First-principles data

Task: estimate the r2SCAN result for the (100) surface plane of SrPtGa3 in Cmcm, orthorhombic (9.4 Å thick film).
Answer: specific surface energy 1.17 J/m^2

Task: estimate the HSE06 result for the (10-11) surface plane of ilmenite-type NaMnCl3 (21.6 Å thick film).
Answer: IP 6.97 eV

Q: What does PBEsol give for the (110) surface of ScNi5Al4 in P4/mmm (4.1 Å film)?
A: The calculated electronic band gap is 0.00 eV.

Q: What does HSE06 give for the (10-10) surface plane of MgCu2 in P6_3/mmc, hexagonal (8.5 Å thick film)?
A: The DOS within ~0.2 eV of EF is 0.302 states/eV per atom.

Task: estimate the HSE06 result for neutral interstitial Y in Y4AlS3 in Cmmm, orthorhombic (32-atom supercell, referenced to the pure elements) (remark: doubtful: it includes the strain energy of another functional's geometry).
Answer: ΔEf 4.42 eV

Q: What does r2SCAN+rVV10 give for a neutral Ni-on-Cu antisite in Ru2Ni3CuAl6 in P4mm, tetragonal (48-atom supercell, referenced to the pure elements)?
A: The ΔEf is -0.75 eV.

Q: What does PBEsol give for the (100) surface of ScGeO in P4/nmm (3.7 Å film)?
A: The work function φ is 4.20 eV.

Task: estimate the LDA result for the (100) surface plane of CaMgSb in I4/mmm, tetragonal (8.8 Å thick film).
Answer: work function φ 3.26 eV

Task: estimate the r2SCAN result for Cu4Cd2TiSnSe4Te4 in Amm2.
Answer: average bond length from Ti to its 4 closest atoms 2.536 Å

Task: estimate the PBEsol result for the (100) surface plane of Sr2OTe in Cmcm, orthorhombic (10.6 Å thick film).
Answer: IP 3.56 eV

Task: estimate the HSE06 result for a neutral As-on-Pd antisite in Sc5Pd2As in Fmmm, orthorhombic (32-atom supercell, referenced to the pure elements) (remark: doubtful: it includes the strain energy of another functional's geometry).
Answer: ΔEf -0.60 eV

Q: What does r2SCAN+D3(BJ) give for the (010) surface plane of Mg2CdZnSe4 in Cm, monoclinic (10.4 Å thick film) (remark: doubtful: it includes the strain energy of another functional's geometry)?
A: The specific surface energy is 0.53 J/m^2.

Q: What does r2SCAN give for a Sn-on-Al substitution (next to 2 Ag and 10 Al) in AgAl7 in Fm-3m, cubic (1 out of 28)?
A: The a-axis lattice constant is 8.075 Å, the average distance from the dopant site to its 12 nearest neighbors is 2.936 Å and the change in average atomic volume is 2.112 %.

Task: estimate the HSE06 result for the (110) surface of VAgAl2 in P4/mmm (7.8 Å film).
Answer: work function φ 4.41 eV

Task: estimate the PBEsol result for the (10-11) surface plane of Fe3Ge2 in R-3m, rhombohedral (4.2 Å thick film).
Answer: ⟨dNN⟩ 2.361 Å, vertical distance between the film's topmost and bottommost nuclei 3.459 Å and minimum interatomic distance 2.318 Å

Task: estimate the r2SCAN result for a neutral vacancy on the Al sublattice in Sc9HfAl2 in P4/mmm, tetragonal (24-atom supercell).
Answer: DOS within ~0.4 eV of EF 1.427 states/eV per atom